Calculated properties

Calculations on CoNi3 (No. 166) (under biaxial strain of +2.4% in the (0001) plane) with MACE-MPA-0 (machine-learned potential) yield a strain-induced change in total energy of 15.78 meV atom⁻¹ and a mean in-plane stress σ_∥ (positive = tensile) of 9.057 GPa. With PBEsol+SOC, we obtain for rock salt tin telluride (under biaxial strain of +1% in the (111) plane) a strain-induced change in total energy of 1.288 meV atom⁻¹ and a mean in-plane stress σ_∥ (positive = tensile) of 0.660 GPa. Calculations on kesterite copper zinc germanium sulfide (No. 82) (under biaxial strain of -1.5% in the (110) plane) with rev-vdW-DF2 yield a strain-induced change in total energy of 3.816 meV atom⁻¹ and a mean in-plane stress σ_∥ (positive = tensile) of -2.070 GPa. Calculations on In4TeSe2S (Cm) (-1.5% biaxial strain in the (100) plane) with rVV10 yield a strain-induced change in total energy of 2.978 meV atom⁻¹ and a mean in-plane stress σ_∥ (positive = tensile) of -1.034 GPa. With PBEsol, we obtain for NiPtCu8 (No. 83) (under biaxial strain of +0.8% in the (001) plane) a strain-induced change in total energy of 0.653 meV atom⁻¹ and a mean in-plane stress σ_∥ (positive = tensile) of 1.091 GPa. With MACE-MPA-0 (machine-learned potential), we obtain for V2AlC MAX phase (P63/mmc) (-1.5% biaxial strain in the (11-20) plane, other dimensions held) a strain-induced change in total energy of 7.723 meV atom⁻¹ and a mean in-plane stress σ_∥ (positive = tensile) of -7.091 GPa. With PBEsol, we obtain for 15R-zinc sulfide (under uniaxial strain of -4.5% in the [1-100] direction) a strain-induced change in total energy of 11.46 meV atom⁻¹ and a uniaxial stress (tension positive) of -4.118 GPa. Calculations on Au4H4SeS3 (No. 8) (under biaxial strain of -2.4% in the (100) plane) with rVV10 yield a strain-induced change in total energy of 1.309 meV atom⁻¹ and a mean in-plane stress σ_∥ (positive = tensile) of -0.448 GPa. With PBEsol, we obtain for AgCuF6 (No. 148) (ε_biax = +2.4% in the (11-20) plane, all other strains zero) (remark: doubtful: two programs disagree under PBEsol) a strain-induced change in total energy of 4.081 meV atom⁻¹. Calculations on ordered Mg0.4Cd0.6Te (No. 160) (under biaxial strain of -2% in the (10-10) plane) with PET-OMat-S+D3(BJ) (machine-learned potential) yield a strain-induced change in total energy of 4.397 meV atom⁻¹ and a mean in-plane stress σ_∥ (positive = tensile) of -1.065 GPa. With PBEsol, we obtain for ordered Ga0.25Al0.75N (No. 38) (under biaxial strain of -0.5% in the (001) plane) a strain-induced change in total energy of 0.484 meV atom⁻¹ and a mean in-plane stress σ_∥ (positive = tensile) of -1.370 GPa. With MEAM (force field), we obtain for V4Ni (C2/m) (-3% biaxial strain in the (001) plane) a strain-induced change in total energy of 23.20 meV atom⁻¹ and a mean in-plane stress σ_∥ (positive = tensile) of -9.622 GPa. With PBEsol, we obtain for InPS4 (No. 82) (under uniaxial strain of +1.5% in the [001] direction) a strain-induced change in total energy of 0.240 meV atom⁻¹ and a uniaxial stress (tension positive) of 0.225 GPa. With PET-OMat-S (machine-learned potential), we obtain for Ge5Si3 (Cm) (+2% biaxial strain in the (010) plane) a strain-induced change in total energy of 8.695 meV atom⁻¹ and a mean in-plane stress σ_∥ (positive = tensile) of 3.019 GPa. Calculations on SrHfV2O8 (No. 12) (under uniaxial strain of +0.75% in the [001] direction) with vdW-DF2 yield a strain-induced change in total energy of 0.173 meV atom⁻¹ and a uniaxial stress (tension positive) of 0.580 GPa. Calculations on ordered Sn0.25Ge0.125Si0.625 (No. 156) (under biaxial strain of +1.6% in the (0001) plane) with HISS+SOC yield a strain-induced change in total energy of 7.141 meV atom⁻¹ and a mean in-plane stress σ_∥ (positive = tensile) of 2.969 GPa. Calculations on ordered Ge0.25Si0.75 (No. 148) (under biaxial strain of +0.5% in the (0001) plane) with r²SCAN yield a strain-induced change in total energy of 0.541 meV atom⁻¹ and a mean in-plane stress σ_∥ (positive = tensile) of 0.935 GPa. With LDA, we obtain for dipotassium ditelluride (No. 55) (under biaxial strain of -0.8% in the (001) plane) a strain-induced change in total energy of 0.549 meV atom⁻¹ and a mean in-plane stress σ_∥ (positive = tensile) of -0.340 GPa. With PBEsol, we obtain for Pt2Cu5Ni (No. 139) (under biaxial strain of -2% in the (100) plane) a strain-induced change in total energy of 9.957 meV atom⁻¹ and a mean in-plane stress σ_∥ (positive = tensile) of -6.590 GPa. With PET-OMat-S (machine-learned potential), we obtain for GaAlN2 (P-4m2) (+1.6% biaxial strain in the (001) plane) a strain-induced change in total energy of 4.675 meV atom⁻¹ and a mean in-plane stress σ_∥ (positive = tensile) of 4.075 GPa. With PBEsol, we obtain for Tl3VSe4 (No. 217) (ε_biax = +4.5% in the (111) plane, all other strains zero) a strain-induced change in total energy of 17.66 meV atom⁻¹ and a mean in-plane stress σ_∥ (positive = tensile) of 2.000 GPa. Calculations on Mg2GeO4 (Fd-3m) (+1.2% uniaxial strain along [001]) with PET-OMAD-S (machine-learned potential) yield a strain-induced change in total energy of 0.962 meV atom⁻¹ and a uniaxial stress (tension positive) of 2.573 GPa. Calculations on CdN6 (No. 5) (under uniaxial strain of +2.4% in the [100] direction) with PBEsol yield a strain-induced change in total energy of 0.748 meV atom⁻¹ and a uniaxial stress (tension positive) of 0.693 GPa. Calculations on cubic boron nitride (under uniaxial strain of +3.6% in the [111] direction) with CHGNet 0.3.0 (machine-learned potential) yield a strain-induced change in total energy of 13.85 meV atom⁻¹ and a uniaxial stress (tension positive) of 21.09 GPa.